elementary step CCC* + * → C2* + C* on Ru(0001) by harmonic transition-state theory on r2SCAN+rVV10//rev-vdW-DF2 (remark: the same calculation in rev-vdW-DF2 missed its lab check on barriers; only an estimate, as no saddle converged) -> log10 of the forward rate constant in s⁻¹ (200 °C) -0.9, log10 of the forward rate constant in s⁻¹ (300 °C) 1.5, log10 of the forward rate constant in s⁻¹ (400 °C) 3.2, log10 of the backward rate constant in s⁻¹ (300 °C, per site at unit coverages) -2.1
ligand-elimination step Ir(CH₂CHCH₂)* + O* → Ir* + CH₂CH(CH₂)O* on Ir(111) by harmonic transition-state theory on optB88-vdW//rev-vdW-DF2 (remark: the same calculation in rev-vdW-DF2 missed its lab check on barriers; the saddle is only one stage's, and another may be higher; DFT didn't follow the whole path) -> log10 of the forward rate constant in s⁻¹ (200 °C, per site at unit coverages) -5.2, log10 of the forward rate constant in s⁻¹ (300 °C, per site at unit coverages) -2.1, log10 of the forward rate constant in s⁻¹ (400 °C, per site at unit coverages) 0.0, log10 of the backward rate constant in s⁻¹ (300 °C, per site at unit coverages) 7.8
the reaction MoH2* + H* → MoH* + H2* on Mo(321) by harmonic transition-state theory on r2SCAN+rVV10//rev-vdW-DF2 (remark: the same calculation in rev-vdW-DF2 missed its lab check on barriers; only an estimate, as no saddle converged) -> log10 of the forward rate constant in s⁻¹ (200 °C, per site at unit coverages) 1.0, log10 of the forward rate constant in s⁻¹ (300 °C, per site at unit coverages) 3.4, log10 of the forward rate constant in s⁻¹ (400 °C, per site at unit coverages) 5.0, log10 of the backward rate constant in s⁻¹ (300 °C, per site at unit coverages) 12.4
formation of Al(N(CH₃)₂)2I* and Cu* from Al(N(CH₃)₂)2* and CuI* on the Al-terminated (001) facet of θ-phase CuAl₂ by harmonic transition-state theory on r2SCAN+rVV10//rev-vdW-DF2 (remark: the same calculation in rev-vdW-DF2 missed its lab check on barriers) -> log10 of the forward rate constant in s⁻¹ (200 °C, per site at unit coverages) 6.2, log10 of the forward rate constant in s⁻¹ (300 °C, per site at unit coverages) 7.2, log10 of the forward rate constant in s⁻¹ (400 °C, per site at unit coverages) 7.9
W(CH)* → W* + CH* on the W(110) surface by harmonic transition-state theory on rev-vdW-DF2 (remark: this method missed its lab check on barriers) -> log10 of the forward rate constant in s⁻¹ (200 °C) 11.1, log10 of the forward rate constant in s⁻¹ (300 °C) 11.4, log10 of the forward rate constant in s⁻¹ (400 °C) 11.5, log10 of the backward rate constant in s⁻¹ (300 °C, per site at unit coverages) 8.4
Br loss from SiBrCl* to give SiCl* and Br* on the Si-terminated (101̄1) facet of hexagonal-phase MoSi₂ by harmonic transition-state theory on r2SCAN+rVV10//rev-vdW-DF2 (remark: the same calculation in rev-vdW-DF2 missed its lab check on barriers; the surface itself rearranges) -> log10 of the forward rate constant in s⁻¹ (200 °C) 9.3, log10 of the forward rate constant in s⁻¹ (300 °C) 9.9, log10 of the forward rate constant in s⁻¹ (400 °C) 10.3, log10 of the backward rate constant in s⁻¹ (300 °C, per site at unit coverages) 4.1
surface reaction AlCl₂_ads → AlCl_ads + Cl_ads on single-crystal Cu(111) by harmonic transition-state theory on RPBE//rev-vdW-DF2 -> log10 of the forward rate constant in s⁻¹ (200 °C) 8.2, log10 of the forward rate constant in s⁻¹ (300 °C) 8.9, log10 of the forward rate constant in s⁻¹ (400 °C) 9.5, log10 of the backward rate constant in s⁻¹ (300 °C, per site at unit coverages) 12.0
dissociation of adsorbed RhCl(PF3) into adsorbed Rh(PF3) and Cl on Rh(111) by harmonic transition-state theory on rev-vdW-DF2 (remark: this method missed its lab check on barriers) -> log10 of the forward rate constant in s⁻¹ (200 °C) 8.7, log10 of the forward rate constant in s⁻¹ (300 °C) 9.4, log10 of the forward rate constant in s⁻¹ (400 °C) 9.9, log10 of the backward rate constant in s⁻¹ (300 °C, per site at unit coverages) 11.6